Simulation summary

DFT (PBEsol) gives half-Heusler ZrNiGe (space group F$\bar{4}$3m) a C$_{44}$ of 85.55 GPa, a ν$_{H}$ of 0.261, a longitudinal wave velocity of the polycrystalline aggregate of 5.972 km/s, an isotropic aggregate V$_{S}$ of 3.394 km/s and a θ$_{D}$ from the mean sound velocity of 441.9 K. r2SCAN meta-GGA gives Sr$_{2}$K$_{2}$NiO$_{2}$Se$_{2}$ (space group I4/mmm) (remark: doubtful) a C$_{44}$ of 27.08 GPa and a ν$_{H}$ of 0.256. SevenNet-l3i5 (machine-learned potential) gives InAl4N2P3 (space group R3m) a C$_{44}$ of 30.24 GPa, a ν$_{H}$ of 0.361, an empirically estimated Vickers hardness of 4.055 GPa, a longitudinal wave velocity of the polycrystalline aggregate of 6.140 km/s, an isotropic aggregate V$_{S}$ of 2.861 km/s and a θ$_{D}$ from the mean sound velocity of 370.2 K. PET-OMAD-S (machine-learned potential) predicts that ordered InP$_{0.4}$As$_{0.6}$ (space group I$\bar{4}$m2) has a C$_{44}$ of 36.13 GPa, a ν$_{H}$ of 0.296, an empirically estimated Vickers hardness of 4.054 GPa, a longitudinal wave velocity of the polycrystalline aggregate of 4.191 km/s, an isotropic aggregate V$_{S}$ of 2.255 km/s and a θ$_{D}$ from the mean sound velocity of 249.6 K.